We ran r2SCAN + Boltzmann transport with a constant mean free path on LiPt3B (space group P-62m) (relaxed using the r2SCAN functional) (remark: not checked against measurements) and found that its transverse orbital magnetoresistance Δρ/ρ at Bλ = 100 T nm (averaged over three axes) is 2.5 %, its transverse orbital magnetoresistance Δρ/ρ at Bλ = 1000 T nm (averaged over three axes) is 64 %, its orbital magnetoresistance with field parallel to current (average of three axes, B times mean free path = 100 T nm) is 1.2 % and its orbital magnetoresistance with field parallel to current (average of three axes, B times mean free path = 1000 T nm) is 27 %.
We ran r2SCAN + Boltzmann transport with a constant mean free path on Hf3Sb (space group I-4) (relaxed using the r2SCAN functional) (remark: not checked against measurements) and found that its transverse orbital magnetoresistance Δρ/ρ at Bλ = 100 T nm (averaged over three axes) is 2.5 %, its transverse orbital magnetoresistance Δρ/ρ at Bλ = 1000 T nm (averaged over three axes) is 64 %, its orbital magnetoresistance with field parallel to current (average of three axes, B times mean free path = 100 T nm) is 1.1 % and its orbital magnetoresistance with field parallel to current (average of three axes, B times mean free path = 1000 T nm) is 21 %.
We ran LAK + Boltzmann transport with a constant mean free path on Ca3Ni4Ga4 (space group I-43m) (r2SCAN structure) (remark: not checked against measurements) and found that its transverse orbital magnetoresistance Δρ/ρ at Bλ = 100 T nm (averaged over three axes) is 2.8 %, its transverse orbital magnetoresistance Δρ/ρ at Bλ = 1000 T nm (averaged over three axes) is 83 %, its orbital magnetoresistance with field parallel to current (average of three axes, B times mean free path = 100 T nm) is 1.4 % and its orbital magnetoresistance with field parallel to current (average of three axes, B times mean free path = 1000 T nm) is 21 %.
When La4CoCd (space group F-43m) (relaxed using the r2SCAN functional) is calculated with r2SCAN + Boltzmann transport with a constant mean free path (remark: not checked against measurements), the transverse orbital magnetoresistance Δρ/ρ at Bλ = 100 T nm (averaged over three axes) is 3.7 %, the transverse orbital magnetoresistance Δρ/ρ at Bλ = 1000 T nm (averaged over three axes) is 88 %, the orbital magnetoresistance with field parallel to current (average of three axes, B times mean free path = 100 T nm) is 1.2 % and the orbital magnetoresistance with field parallel to current (average of three axes, B times mean free path = 1000 T nm) is 16 %.